crystal, symmetry, case, theory, remark, Voronoi spin population of the atom [electrons]
C, Fd-3m, "Al on C's site next to B on C's site, charge -1, spin 1/2, about C3v symmetry, nucleus: C with 4 C at 1.51 to 1.56 Å, 4.23 Å from the atom with the most spin, mean of 3 alike", r2SCAN on HSE06 geometries, -, 0.007
HfZrO4, Pc, "Ga on Hf's site next to Y on Zr's site, polar orthorhombic phase, Hf and Zr in alternate (001) planes, charge -1, spin 1/2, about C1 symmetry, nucleus: Hf with 7 O at 2.03 to 2.29 Å, 2.29 Å from the atom with the most spin", DD-PBE0 on HSE06 geometries, this charge is never the stable one, -0.012
Hf1 O4 Si1, #141, "complex of a P substitutional on Si and a Si vacancy, charge 0, spin 1/2, about C1 symmetry, nucleus: O with 1 Si at 1.63 Å and 2 Hf at 2.13 to 2.23 Å, 2.66 Å from the atom with the most spin", r2SCAN on HSE06 geometries, -, 0.020
4H-SiC, -, "Os substitutional on Si, 4H polytype, charge -1, spin 1/2, on the hexagonal site of Si, about Cs symmetry, nucleus: C with 3 Si at 1.83 to 1.84 Å and 1 Os at 2.06 Å, 2.06 Å from the atom with the most spin", r2SCAN on HSE06 geometries, -, 0.061